Simulation summary

compound  case  theory  remark  quadrupole coupling C_Q of ¹⁷O [MHz]
a-InGaZnO4 (cooling rate 3 K/ps)  O atom (bonded to 2 In and 2 Zn; 2.45 Å from the defect) at an O vacancy holding two H (charge +2; as one H on metal and a hydroxyl; the missing O was bonded to 2 In and 1 Zn; nearest metals In at 2.1 Å, Zn at 2.1 Å, In at 2.2 Å, Ga at 2.9 Å and Zn at 3.4 Å)  HSE06 on r2SCAN geometries  such values missed their lab check; a learned potential made the glass  -4.32
In-Ga-Zn oxide (amorphous, 1:1:4 metal atomic ratio)  O atom (bonded to 1 Ga and 2 Zn; 2.88 Å from the defect) at an O vacancy holding two H (charge 0; as two H on metals; the missing O was bonded to 4 Zn; nearest metals Zn at 1.9 Å, Zn at 2.0 Å, Zn at 2.1 Å, Zn at 2.1 Å and Zn at 3.7 Å)  LAK on r2SCAN geometries  such values missed their lab check; a learned potential made the glass; includes a lasting rearrangement of the glass; the sign means little, as η is near 1  -4.61